Computed values

## cubic Ca3GeO5 [P-43m, cubic], -1.5% biaxial strain in the (001) plane
PBEsol results
conduction-band effective mass: 0.42 m_0

## 3R-AgInO2, -1% biaxial strain in the (11-20) plane
LDA results
remark: doubtful: the gap is so narrow that the bands may be inverted
conduction-band effective mass: 0.30 m_0

## monoclinic MgZnBiSbN4 [Pc, monoclinic], +2% biaxial strain in the (001) plane
r2SCAN results
50th-percentile optical transition energy: 4.755 eV
elastic strain energy: 2.671 meV per atom
direction-averaged in-plane stress σip (positive for tension): 1.700 GPa

## monoclinic Mg4ZnCdO6 (magnesium zinc cadmium oxide) [C2, monoclinic], +2% uniaxial strain along [010], other dimensions held
GLLB-SC results
computed Eg: 3.98 eV